We ran DD-r²SCANH on Ti2N2O [Cmc21, No. 36] and found that its theoretical smallest valence-to-conduction band gap at the same k-point is 3.678 eV. We ran rVV10 on MgCaZn3O5 [Imm2, No. 44] and found that its theoretical smallest valence-to-conduction band gap at the same k-point is 1.278 eV. When La2Ru3Pt [R-3m] is calculated with GGA-PBEsol, the lowest Γ-point phonon frequency excluding acoustic modes (imaginary reported as negative) is 82.93 1/cm. We ran r²SCAN-L on CaTiPt2Al [I-4m2, No. 119] and found that its density of states within about 0.2 eV of the Fermi energy is 0.902 states/eV per atom. We ran GGA-PBEsol on Ga2AlPSb2 [P3m1, No. 156] (under uniaxial strain of +0.75% in the [1-100] direction) and found that its cell volume per atom is 26 Å3/atom. We ran SevenNet-0 (machine-learned potential) on BaGa2 [Fd-3m, No. 227] and found that its polycrystalline longitudinal sound velocity is 2.820 km/s, its vt (polycrystal) is 1.282 km/s and its ΘD (elastic) is 144.7 K. We ran r²SCAN on TaW3Ru2 [Cmmm, No. 65] and found that its density ρ is 16.70 g/cm3, its avg. NN distance rNN is 2.663 Å, its unit cell dimension a is 3.188 Å, its b lattice parameter is 4.517 Å, its length of lattice vector c is 12.90 Å and its mean Ru-site bond distance (CN = 14) is 2.888 Å. We ran HSE on RbK4AuSb2 [R-3m, No. 166] and found that its lowest Γ-point phonon frequency excluding acoustic modes (imaginary reported as negative) is 37.06 1/cm.